Calculated properties

layered LiNbO2; a fit to the RPA's screening (on r²SCAN's bands); inverse range of the screening: 1.43 Å⁻¹
half-Heusler YPdSb; HSE06 hybrid DFT; calculated least direct gap: 1.35 eV
monoclinic Cs2Ti5O11 in C2/m, #12, gap: own, wavelength: 589, thickness: 500; r²SCAN with independent particles and r²SCANh's gap, at 589 nm; refractive index at 589 nm, if that lies below the direct gap: 2.05; birefringence at 589 nm, if that lies below the direct gap: 0.131
zinc-blende BePo (331) surface in F-43m, #216; r2SCAN meta-GGA (remark: may be polar); surface energy: 0.53 J/m²